Computed values

FePt₃Ni₄ (Immm, #71), (010) face, slab thickness = 3.7 Å | HSE06 | density of states within about 0.2 eV of the Fermi energy 0.351 states/eV per atom | spin polarization near the Fermi level -58.37 % | maximum site-projected spin moment 3.651 μB